DFT results

Li2VSe2 in Fmm2 | GGA-PBE (remark: doubtful: it includes the strain energy of another functional's geometry) | energy relative to the P-4m2 ordering with 67% unlike pairs 46.53 meV per atom
NbLi2Se2 in P-4m2, ordering with P-4m2 symmetry, 33% of pairs unlike | SevenNet-0 (machine-learned potential) (remark: doubtful: it relaxed to a cell whose proportions differ from the given one's by over 8%) | energy relative to the P-4m2 ordering with 67% unlike pairs 57.14 meV per atom